Simulation summary

H-covered Ge(001)-2×1, neutral Al atom on Ge's site, 1.28 nm² cell by r²SCAN+rVV10 -> average Al–host bond length for Al in the sixth atomic layer 2.45 Å, average Al–host bond length, ninth atomic layer 2.45 Å, average Al–host bond length in the top atomic layer with the site's H removed 2.44 Å